Simulation summary

Within r²SCAN+rVV10, H2 adsorbed on a full inhibitor layer of acetic acid (bound by AcOH → C2H3O2* + H*; 3.2 per nm²) on bare C54 TiSi2(001) surface (1.57 nm² surface unit cell) (remark: the slab has a lower form) is found to have a shortest distance from the molecule's H to the surface's O of 2.62 angstrom and a Bader charge of the adsorbate of -0.01 e.
H2 adsorbed on a full inhibitor layer of HCOOH (bound by HCOOH → CHO2* + ½ H2; 5.6 per nm²) on clean TiN(100) (1.78 nm² surface unit cell) was studied in r²SCAN+rVV10, where its shortest distance from the molecule's H to the surface's O equals 2.74 angstrom and its Bader charge of the adsorbate equals 0.00 e.
H2 adsorbed on a full inhibitor layer of HCOOH (bound by HCOOH → CHO2* + ½ H2; 7.4 per nm²) on clean W(110) surface (1.48 nm² surface unit cell) was studied in r²SCAN+rVV10, where its shortest distance from the molecule's H to the surface's O equals 2.66 angstrom and its Bader charge of the adsorbate equals 0.00 e.
Within r²SCAN+rVV10, H2 adsorbed on a full inhibitor layer of acetylacetone (enol) (bound by Hacac → C5H7O2* + ½ H2; 2.7 per nm²) on clean Co(0001) surface (1.47 nm² surface unit cell) is found to have a shortest distance from the molecule's H to the surface's O of 2.68 angstrom and a Bader charge of the adsorbate of 0.00 e.
Within r²SCAN+rVV10, H2O adsorbed on a full inhibitor layer of 2,2,6,6-tetramethyl-3,5-heptanedione (enol) (bound by Hthd + NH2* → C11H19O2* + NH3; 1.7 per nm²) on amorphous Si3N4 with 4.3 NH2 and 4.3 NH per nm² (1.16 nm² cell) (remark: one patch of a glass that a learned potential made; the slab has a lower form) is found to have a shortest distance from the molecule's H to the surface's O of 1.73 angstrom, a shortest distance from the molecule's O to the surface's H of 1.95 angstrom and a Bader charge of the adsorbate of -0.01 e.
Within r²SCAN+rVV10, H2 adsorbed on Cu2O(100) with 5.6 bridging OH per nm² (a model of copper's native oxide), carrying the product of CoCp(CO)2 → C7H4CoO2* + H* (by C-H scission) (1.43 nm² surface unit cell) (remark: the precursor's own reaction is doubtful) is found to have a shortest distance from the molecule's H to the surface's O of 2.54 angstrom and a Bader charge of the adsorbate of 0.00 e.
Within r²SCAN+rVV10, H2 adsorbed on amorphous WO3 with 4.1 OH per nm² (a model of tungsten's native oxide), carrying the product of O-H* + Mo(cht)(CO)3 → O-Mo(CO)3(cht·H)* (1.46 nm² surface unit cell) (remark: one patch of a glass that a learned potential made; the precursor's own reaction is doubtful) is found to have a shortest distance from the molecule's H to the surface's O of 2.77 angstrom and a Bader charge of the adsorbate of 0.00 e.
Within r²SCAN+rVV10, H2 adsorbed on a full inhibitor layer of butyl(dimethylamino)dimethylsilane (bound by SiMe2(nBu)(NMe2) + H* → SiC6H15* + C2H7N; 2.1 per nm²) on amorphous SiO2 surface bearing 4.1 OH groups per nm² (1.45 nm² surface unit cell) (remark: one patch of a glass that a learned potential made; the slab has a lower form) is found to have a shortest distance from the molecule's H to the surface's O of 2.50 angstrom and a Bader charge of the adsorbate of 0.00 e.
Methoxo(methyl)bis(methylcyclopentadienyl)hafnium adsorbed on 4H-SiC(0001) surface with one OH group bonded to each topmost Si (0.98 nm² surface unit cell) was studied in r²SCAN+rVV10 (remark: on the hexagonally stacked one of this polytype's two terraces), where its shortest distance from the molecule's H to the surface's O equals 2.31 angstrom and its Bader charge of the adsorbate equals 0.02 e.
H2 adsorbed on a full inhibitor layer of aniline (bound by aniline + OH* → C6H6N* + H2O; 3.8 per nm²) on amorphous RuO2 film on Ru(0001) bearing 3.8 OH/nm² (model of the native oxide on Ru) (1.57 nm² surface unit cell) was studied in r²SCAN+rVV10 (remark: one patch of a glass that a learned potential made), where its shortest distance from the molecule's H to the surface's O equals 2.50 angstrom and its Bader charge of the adsorbate equals 0.00 e.
Within r²SCAN+rVV10, H2 adsorbed on OH-terminated amorphous HfO2 (6.7 groups/nm²) bearing O-Ru(PhEt)(Et-chd·H)* formed from Ru(PhEt)(Et-chd) and O-H* (1.19 nm² surface unit cell) (remark: one patch of a glass that a learned potential made; the precursor's own reaction is doubtful) is found to have a shortest distance from the molecule's H to the surface's O of 2.50 angstrom and a Bader charge of the adsorbate of -0.01 e.
Within r²SCAN+rVV10, H2 adsorbed on a full inhibitor layer of acetic acid (bound by AcOH → C2H3O2* + ½ H2; 5.2 per nm²) on clean c-TaN(100), distorted (1.54 nm² surface unit cell) (remark: the ideal slab's distortion is peculiar to this cell) is found to have a shortest distance from the molecule's H to the surface's O of 2.65 angstrom and a Bader charge of the adsorbate of 0.00 e.
H2 adsorbed on amorphous MoO3 with 4.1 OH per nm² (a model of molybdenum's native oxide), carrying the product of O-H* + Ru(EtCp)2 → O-Ru(EtCp)* + EtCpH (1.46 nm² cell) was studied in r²SCAN+rVV10 (remark: one patch of a glass that a learned potential made; the reference surface relaxed to a lower form), where its shortest distance from the molecule's H to the surface's O equals 2.86 angstrom and its Bader charge of the adsorbate equals 0.01 e.
H2 adsorbed on hydroxylated monoclinic ZrO2(-111), with 4.5 bridging OH per nm², carrying the product of O-H* + RuCpEt(CO)2 → O-RuEt(CO)2* + CpH (1.33 nm² surface unit cell) was studied in r²SCAN+rVV10 (remark: the reference surface relaxed to a lower form), where its shortest distance from the molecule's H to the surface's O equals 2.77 angstrom and its Bader charge of the adsorbate equals 0.00 e.
H2 adsorbed on a full inhibitor layer of trimethoxy(phenyl)silane (bound by SiPh(OMe)3 + H* → SiC8H11O2* + CH4O; 1.8 per nm²) on amorphous Al2O3 surface bearing 7.2 OH groups per nm² (1.11 nm² surface unit cell) was studied in r²SCAN+rVV10 (remark: one patch of a glass that a learned potential made; the slab has a lower form), where its shortest distance from the molecule's H to the surface's O equals 2.57 angstrom and its Bader charge of the adsorbate equals 0.00 e.